Task: estimate the r2SCAN with HSE06 band edges result for the point defect Va_In in ordered AgIn0.5Al0.5O2 (P-3m1) (in equilibrium with the phases into which the crystal would decompose) (remark: further charges may be stable).
Answer: formation energy with Fermi level in mid gap 3.88 eV

Task: estimate the r2SCAN with HSE06 band edges result for Ag on Hg's site in Ag2HgSiS4 (Pmn21) (in the growth that favours it most).
Answer: formation energy with Fermi level in mid gap -0.13 eV

Q: What does r2SCAN with HSE06 band edges give for the point defect S_Al in AgAlSeS (Cc) (in the growth that favours it most)?
A: The formation energy with Fermi level in mid gap is 2.81 eV.

Task: estimate the r2SCAN with HSE06 band edges result for F on O's site in Ba(ClO3)2·H2O (C2/c) (site 4e at 0 0.8 0.25, in equilibrium with the phases into which the crystal would decompose) (remark: further charges may be stable).
Answer: formation energy with Fermi level in mid gap 2.90 eV

Task: estimate the r2SCAN with HSE06 band edges result for the point defect Tb_Li in Li5ReO6 (C2/m) (site 4g at 0 0.32 0, in the growth that favours it most) (remark: further charges may be stable).
Answer: formation energy with Fermi level in mid gap -1.35 eV

Task: estimate the r2SCAN+rVV10 with HSE06 band edges result for Sb on Ge's site in Cu2CdGeTe2Se2 (C2) (in the growth that favours it most).
Answer: formation energy with Fermi level in mid gap 1.00 eV

Task: estimate the r2SCAN with HSE06 band edges result for N vacancy in Ga7BN8 (Cm) (site 4b at 0.08 0.28 0.53, in the growth that favours it most) (remark: further charges may be stable).
Answer: formation energy with Fermi level in mid gap 0.49 eV

Q: What does r2SCAN with HSE06 band edges give for Al on Na's site in Rb2NaAl6F21 (C2) (in the growth that favours it most) (remark: further charges may be stable; By its imaginary polar vibration the perfect crystal would distort at 0 K, and these numbers are for the undistorted form)?
A: The formation energy with Fermi level in mid gap is -2.58 eV.

Q: What does r2SCAN with HSE06 band edges give for the point defect H_i in yttrium carbodiimide (R-3c) (in the growth that favours it most)?
A: The formation energy with Fermi level in mid gap is 1.56 eV.

Q: What does r2SCAN+rVV10 with HSE06 band edges give for the point defect Hg_Zn in Hg2ZnTe3 (Cc) (in the growth that favours it most)?
A: The formation energy with Fermi level in mid gap is 0.04 eV.

Task: estimate the r2SCAN with HSE06 band edges result for the point defect Al_i in hexagonal tungsten bronze-type aluminum fluoride (in the growth that favours it most).
Answer: formation energy with Fermi level in mid gap 1.00 eV

Q: What does r2SCAN with HSE06 band edges give for the point defect Li_i in antifluorite magnesium germanide (Fm-3m) (in the growth that favours it most)?
A: The formation energy with Fermi level in mid gap is 0.16 eV.